compound, space group, theory, Drude plasma frequency [eV]
TmMgS2, #227, "r2SCAN, from the optical spectrum", 3.74
Mo2C8O2NCl4, #10, "r2SCAN, from the optical spectrum", 3.46
Ni2Ir2Pt, #139, "r2SCAN, from the optical spectrum", 5.50
LiGe, P4/mmm, "r2SCAN, from the optical spectrum", 9.63